DFT results

We ran PET-OMat-S (machine-learned potential) on Hf2Ni2GaBi (I-42d, No. 122) and found that its compression modulus is 123 GPa.
When As_V in VCo3 (Pm-3m, No. 221) (1/8 substitution) is calculated with DFT (r2SCAN), the unit cell dimension a is 3.479 angstrom, the average of the 12 shortest interatomic distances from the doping site is 2.478 angstrom and the relative variation of the volume per atom is 0.254 %.